Computed values

We ran r2SCAN+rVV10 on monoclinic Bi3 Sb2 Te2 [C2/m] and found that its B0 is 39 GPa.
When cubic Al12 Mo1 [Im-3] is calculated with r²SCAN, the B0 is 96 GPa.
When tetragonal Ce2 Ni3 Si4 Zn1 [P-4m2] is calculated with r²SCAN, the B0 is 102 GPa.
We ran r²SCAN on orthorhombic Ga1 La1 O1 Se2 [Pca21] and found that its B0 is 56 GPa.